HISS gives the (010) surface plane of Mg<sub>2</sub>ZnO<sub>3</sub> (Ama2) (11.9 Å slab) a conduction band minimum below the vacuum level of 2.67 eV.
DFT (LDA) predicts that the (110) surface plane of SrGeN<sub>2</sub> (I-42d) (8.0 Å slab) has a conduction band minimum below the vacuum level of 2.49 eV.
DFT-HSE06 gives the neutral point defect V<sub>Co</sub> in a sheet of CoAlCl<sub>6</sub> (32 atoms/cell) a conduction band minimum below the vacuum level of 7.77 eV.
DFT-PBEsol predicts that a (100)-oriented slab of InGaN<sub>2</sub> (thickness ≈ 8 Å, indexed as {11-20} in the underlying hexagonal cell) has a conduction band minimum below the vacuum level of 4.77 eV.
BLYP gives the (110) surface plane of magnesium boronitride (P4/mmm) (6.5 Å slab) a conduction band minimum below the vacuum level of 2.90 eV.
DFT-r2SCAN gives the (100) surface plane of Mg<sub>2</sub>AgAlS<sub>4</sub> (I-42m) (11.3 Å slab) a conduction band minimum below the vacuum level of 4.49 eV.
optB88-vdW predicts that a two-dimensional (2D) nanosheet of Sn<sub>2</sub>HfSiO<sub>6</sub> (R3) (number of layers: 3) (remark: doubtful) has a conduction band minimum below the vacuum level of 2.41 eV.
DFT-r2SCAN gives the (110) surface plane of Cs<sub>2</sub>NaScH<sub>6</sub> (Fm-3m) (9.4 Å slab) a conduction band minimum below the vacuum level of 2.11 eV.
DFT-PBEsol gives the (11-20) surface plane of LaZnPS (R-3m) (10.8 Å slab) a conduction band minimum below the vacuum level of 3.13 eV.
DFT-PBEsol gives the (100) surface plane of Cd<sub>2</sub>SnGeAs<sub>4</sub> (I-4) (6.0 Å slab) a conduction band minimum below the vacuum level of 3.91 eV.
DFT-r2SCAN gives the (11-20) surface plane of Mg<sub>2</sub>Pb<sub>3</sub>S<sub>3</sub>Se<sub>2</sub> (R3m) (4.0 Å slab) a conduction band minimum below the vacuum level of 2.76 eV.
r2SCAN+D3(BJ) gives a two-dimensional (2D) nanosheet of YInI<sub>6</sub> (C2) (number of layers: 3) a conduction band minimum below the vacuum level of 4.67 eV.